Calculated properties

| compound | symmetry | case | functional | remark | result | expt. |
|---|---|---|---|---|---|---|
| Ti$_2$SiGe | P2/m, monoclinic | at a (001) biaxial strain of +1.5%, indices referred to the ordered structure's axes | r2SCAN meta-GGA | - | density of states within about 0.4 eV of the Fermi level 0.563 states/eV per atom | - |
| alpha-PtO$_2$ | P-3m1, trigonal | nanosheet, 2 monolayers | r2SCAN+D3(BJ) | - | calculated smallest direct gap 2.377 eV | - |
| Hf2Ti2N4Br3Cl | Pm | - | DFT-LDA | doubtful | hole mass (harmonic mean over directions) 0.440 m_e | - |
| (11-20) InGaZnO$_4$ surface | R3m, rhombohedral | 6.6 Å thick | PBE+D3(BJ) | doubtful: it includes the strain energy of another functional's geometry | surface energy 1.25 J/m2 | - |
| InBNSb | P3m1, trigonal | - | PET-OMAD-S (machine-learned potential) | - | energy of formation 0.10 eV/atom | - |
| (110) HfPtSi surface | F-43m, cubic | 10.8 Å thick | PW91 | doubtful: it includes the strain energy of another functional's geometry | surface energy 2.18 J/m2 | - |
| ZnPt | - | (001) film, about 7 Å thick, with Cd for the outermost Pt | GGA-PBE | - | work function 3.80 eV | - |
| (100) CoFe surface | Cmmm, orthorhombic | 7.1 Å thick | r2SCAN meta-GGA | - | calculated band gap 0.00 eV | bulk CoFe (phase not stated): band gap = 0 eV (metallic, no gap) |
| (11-20) Ag$_2$GaSn surface | P-6m2, hexagonal | 8.1 Å thick | PET-OMAD-S (machine-learned potential) | - | surface energy 0.46 J/m2 | - |
| Na3MnCPO7 | P21/m | - | GGA-PBE | - | largest spin moment on one atom 4.858 μB | - |
| (101) Bi$_2$O$_2$Se surface | I4/mmm, tetragonal | 11.1 Å thick | DFT-LDA | - | electron affinity 3.52 eV | - |
| (110) ScInN$_2$ surface | P4/mmm, tetragonal | 9.2 Å thick | HSE03 | - | calculated smallest direct gap 1.211 eV | - |